Calculated properties

Crystal & Symmetry & Case & Theory & Remark & Result & expt. \\
\hline
Ga12PtY4 & Im-3m & substitutional aluminum impurity at the gallium site (Al(Ga)) (9-fold site), 1 in 24 & GGA-PBEsol & - & density of states within about 0.4 eV of the Fermi level 0.244 states/eV per atom & - \\
alpha-cristobalite BeF2 & P41212 & (001) surface, 9.9 Å film & TPSS & - & electron affinity 2.15 eV & - \\
WNb2CN2(11-20) surface & P-6m2 & 7.3 Å film & r²SCAN & - & surface energy 2.94 J/m² & - \\
BiMnMg14 & P-6m2 & neutral manganese-on-magnesium antisite (Mn(Mg)) (next to 10 Mg and 2 Mn), 32-atom cell & HSE03 & - & density of states within about 0.4 eV of the Fermi level 0.410 states/eV per atom; spin polarisation near the Fermi level -10.59 %; largest spin moment on one atom 4.595 μB & - \\
CoPdP & P4/nmm & Mn substituting for Co, 1 in 8 & HSE & - & substitution energy 1.60 eV & - \\
HgAl2S4 & I-4 & - & HSE & - & computed widest gap near the Fermi level 3.139 eV; computed gap between filled and empty levels 3.139 eV & - \\
CoNi6Sb & P4/mmm & neutral Ni vacancy (next to 4 Co and 8 Ni), 32-atom cell & GGA-PBEsol & - & mean outward shift of the defect site's first shell of neighbours -0.042 Å; largest shift of a host atom 0.074 Å & - \\
GaInP2 & P1 & substitutional iron impurity at the gallium site (Fe(Ga)) (site 1 of 2), 1 in 8 & HSE & - & computed widest gap near the Fermi level 1.409 eV; computed gap between filled and empty levels 1.409 eV; net spin moment of the cell 5 μB; largest spin moment on one atom 3.712 μB & undoped Ga0.5In0.5P (alloy, F-43m): band gap 1.98 eV \\
TiZr3N4(1 0 0) surface & I4/mmm & 11.2 Å film & vdW-DF2 & - & density of states within about 0.2 eV of the Fermi level 0.435 states/eV per atom & - \\
Al5Ni & P-3m1 & - & GGA-PBEsol & - & lowest optical phonon at the zone centre (negative if imaginary) 81.74 cm⁻¹ & - \\
La3GeS2 & Immm & - & HSE & doubtful: it includes the strain energy of another functional's geometry & formation energy -1.95 eV per atom & - \\
Pt6CoFe & Fm-3m & - & EAM (force field) & - & bulk modulus 279 GPa & - \\
Hg2Cd4S5Te & C222 & neutral sulfur-on-mercury antisite (S(Hg)), 24-atom cell, from the pure elements & vdW-DF-cx & doubtful: it includes the strain energy of another functional's geometry & formation energy 2.10 eV & - \\
palmierite-type Nb2Ba3O8 & R-3m & substitutional iridium impurity at the niobium site (Ir(Nb)), 1 in 4 & HSE & doubtful & substitution energy 9.48 eV & - \\
PtAgCu2 & I4/mmm & - & EAM (force field) & doubtful: it relaxed to a cell whose proportions differ from the given one's by over 8% & shear modulus (Hill average) 44.86 GPa; Young's modulus (Hill average) 121.8 GPa; elastic constant C11 193.6 GPa; elastic constant C12 111.0 GPa; elastic constant C13 131.0 GPa; elastic constant C33 151.9 GPa & - \\
HgP2(1 0 0) surface & Pna21 & 9.8 Å film & HISS & doubtful: it includes the strain energy of another functional's geometry & surface energy 0.40 J/m² & - \\
MoTiSi & Pnma & substitutional vanadium impurity at the molybdenum site, 1 in 8 & HSE & - & substitution energy -0.53 eV & - \\
GaCsP(1 0 0) surface & Immm & 7.7 Å film & HSE & - & computed band gap 1.26 eV & - \\
Sn2Co2Ca(1 0 1) surface & I4/mmm & 11.7 Å film & BEEF-vdW & - & computed band gap 0.00 eV & - \\
AlInAg2Sc4(10-10) surface & R-3m & 4.2 Å film & r²SCAN & - & surface energy 1.40 J/m² & - \\
Ag5Ni4 & I4/mmm & - & GGA-PBEsol & - & net magnetic moment 0.17 μB per atom & - \\
wurtzite cadmium(II) oxide(11-20) surface & - & 14.5 Å film & HSE & - & mean distance to the nearest neighbour 2.158 Å; distance between the film's outermost nuclei 12.71 Å; shortest distance between two atoms 2.092 Å & - \\
Mn2Cl2BrI & Cm & neutral vacant iodine site (Va(I)), 24-atom cell & r²SCAN+rVV10 & - & mean outward shift of the defect site's first shell of neighbours 0.345 Å; largest shift of a host atom 0.515 Å & - \\
Cu7Ag3 & Pmmm & - & PET-OMAD-S (machine-learned potential) & - & lowest optical phonon at the zone centre (negative if imaginary) 55.81 cm⁻¹ & - \\